When the gas-phase dissociative electron attachment e⁻ + Ir(CO)3(NO) → Ir(CO)3 + NO⁻ is calculated with B2GP-PLYP-D3(BJ)//ωB97X-D3(BJ) (remark: not checked against measurements), the thermodynamic threshold energy at 0 K is 2.45 eV.
Experiment gives Al3Ta (phase not stated) a work function of 3 eV (1500 K, approximate). When the (213) surface of Al3Ta (I4/mmm) (outer planes as cut: Al/Ta/Al/Al at depths of 0.0/0.4/0.7/1.1 Å, axes: 3.8 × 3.8 × 8.6 Å) is calculated with r²SCAN+rVV10//rev-vdW-DF2 (remark: not checked against measurements), the electron work function is 4.38 eV.
When the reaction Ti-O + H2O → Ti-OH + H-O of one molecule with one Ti-O bond in vitreous TiSi2O6 (one site chosen for a low-lying TS, d(Ti–O) = 1.75 Å, ∠Ti–O–Ti = 99°, 4 O on the attacked Ti, 2 Ti on the leaving O) is calculated with PBE0-D3(BJ) on r²SCAN+rVV10 geometries (remark: not checked against measurements; a learned potential made the glass; other bonds change too; the search is unsure in glasses with a metal; counted from a lower form of the glass), the energy of the molecular precursor state relative to the gas-phase molecule plus the empty glass is -1.21 eV.
When the reaction Mo(CO)6 → Mo(CO)5* + CO at a full inhibitor layer of butyltrihydroxysilane (bound by Si(nBu)(OH)3 + H* → SiC4H11O2* + H2O; 2.8 per nm²), less one molecule per cell, on non-crystalline SiO2 with 4.1 surface OH groups per square nanometer (surface cell area 1.45 nm²) is calculated with rev-vdW-DF2//r²SCAN+rVV10 (remark: not checked against measurements; one patch of a glass that a learned potential made; the slab has a lower form), the energy of the adsorbed products relative to the separated reactants is 0.54 eV.
We ran DFT-PBEsol on ZrCu5 (F-43m) (r2SCAN structure) and found that its average Fermi velocity is 3.63 ×10⁵ m/s.
We ran DFT (r2SCAN) on an O atom (bonded to 1 In and 3 Zn at 1.95 to 2.17 Å) in amorphous In-Zn-O with In:Zn = 1:3 (defect-free, melt-quenched sample 1) (remark: such values missed their lab check; a learned potential made the glass) and found that its ¹⁷O quadrupole coupling constant (C_Q) is -1.33 MHz and its η (EFG) is 0.34.
We ran PBE0-D3(BJ)//ωB97X-D3(BJ) on gaseous GeF2(NH2) (name: amidodifluorogermanium) (remark: not checked against measurements) and found that its vertical IP is 9.63 eV, its adiabatic ionisation potential (AIP) is 8.53 eV, its vertical electron affinity is 1.88 eV, its AEA is 2.68 eV and its anion VDE is 3.42 eV.
We ran rev-vdW-DF2//r²SCAN+rVV10 on an inhibitor layer of benzaldehyde (bound by benzaldehyde → C7H5O* + ½ H2) on bare molybdenum(110) (surface cell area 1.54 nm²) (remark: r2SCAN+rVV10 missed its lab check on layers' densities and losses) and found that its reaction energy per added molecule from 0 to 0.7 per nm² is -3.75 eV, its reaction energy per added molecule from 0.7 to 1.3 per nm² is -3.57 eV, its reaction energy per added molecule from 1.3 to 2 per nm² is -3.35 eV and its reaction energy per added molecule from 2 to 2.6 per nm² is -1.67 eV.
We ran transition-state theory on optB88-vdW//r²SCAN+rVV10 on dimethylbis(methylcyclopentadienyl)hafnium adsorbed on bare W(110) (1.13 nm² cell) (remark: not checked against measurements; crowded by its periodic images; the adsorbed molecule has a nearly broken bond) and found that its activation energy of non-dissociative desorption at 250 °C (Arrhenius) is 2.13 eV, its log10(k_des/s⁻¹) for molecular desorption at 150 °C is -4.9, its log10(k_des/s⁻¹) for molecular desorption at 250 °C is 0.0, its log10(k_des/s⁻¹) for molecular desorption at 350 °C is 3.2 and its log10(k_des/s⁻¹) for molecular desorption at 450 °C is 5.6.
When SiC/Mo(110) interface with a thin melt-quenched SiC layer on bcc Mo (layer loading 45 atoms per square nanometre, mean of 2 model structures, 112 Å² cell in plane) is calculated with DFT (r2SCAN) (remark: not checked against measurements; a learned potential made the layer), the fraction of reflected electrons with conserved in-plane wavevector is 0.33 and the probability of electron reflection into another band is 0.44.
We ran LC-ωPBE-D3(BJ)/SMD//B3LYP-D4 with no outer waters on the aqueous conversion of [Co(C4H4O6)(H2O)3] (octahedral, quartet, ligand bound by 1 alcohol OH and 2 carboxyl O, protonated at alcohol O and coordinated alcohol O) to [Co(C4H4O6)(H2O)5] (octahedral, quartet, ligand bound by 1 carboxyl O, protonated at alcohol O ×2) (balanced by liquid water; ligand, in any protonation state: L-tartrate) (remark: not checked against measurements) and found that its standard Gibbs energy change at 25 °C is 17.7 kJ/mol.
We ran ωB97M-V//ωB97X-D3(BJ) on the gas-phase dissociative electron attachment e⁻ + Ir(acac)(chd) → Ir(acac)⁻ + chd (acac: acetylacetonato, chd: 1,3-cyclohexadiene) (remark: not checked against measurements; a ground state's spin is unsure) and found that its thermodynamic threshold energy at 0 K is 3.49 eV.
When the first intermediate in the aqueous oxidation of the Si-Si bond of SiH2-SiH2 in the ring SiH2(SiH2)3 (a cluster model of amorphous silicon) by HO2⁻ (3 further explicit waters, etchant at 1 mol/L, multistep oxidation; at this point: with the bond whole) is calculated with B3LYP-D4/C-PCM, the distance between the central Si and the leaving Si is 2.387 angstrom.
When the gas-phase silylation TS for MoOCl3 + SiHCl3 → MoO(SiCl3)Cl2 + HCl (reaction path with spin multiplicity 2) is calculated with ωB97X-D3(BJ), the H···Cl separation in the nascent bond is 1.48 angstrom and the Mayer bond order of the forming H-Cl bond is 0.50.
We ran RPBE on rescaled r²SCAN geometries on an isolated 1.76 nm thick (111) slab of Rh (elemental rhodium) (Fm-3m, No. 225) (8 atomic planes, ordered array of 8 H adatoms per nm² on the upper surface, at 300 K, current flow in the [10-1] direction) (remark: not checked against measurements; functionals differ widely on its moments) and found that its G_ball/W (ΔEF = -0.2 eV) is 39.2 G₀/nm, its G_ball/W (ΔEF = -0.1 eV) is 37.5 G₀/nm, its G_ball/W (ΔEF = +0.1 eV) is 38.1 G₀/nm and its G_ball/W (ΔEF = +0.2 eV) is 36.7 G₀/nm.
When the gas-phase dissociative ionization e⁻ + TaCl5(thf) → TaCl5 + THF⁺ + 2 e⁻ (thf: tetrahydrofuran) is calculated with r²SCAN-D4//ωB97X-D3(BJ) (remark: not checked against measurements), the thermodynamic threshold energy at 0 K is 9.98 eV.